clean Co(0001), surface Co atom (bonded to 9 Co, and to O of the adsorbate; 0.1 Å above the adsorbate-free surface's top heavy atom; one of 2 alike) beside intact adsorbed butanal, coverage 1.19 per nm²
functional: r2SCAN on r2SCAN+rVV10 geometries
initial-state Bader charge of Co (no core hole): 0.18 e
Bader charge of Co with the core hole (hole charge included): 0.05 e
Co local magnetic moment (spin part, ground state): 1.91 Bohr magnetons
local spin moment of Co in the presence of the core hole: 0.58 Bohr magnetons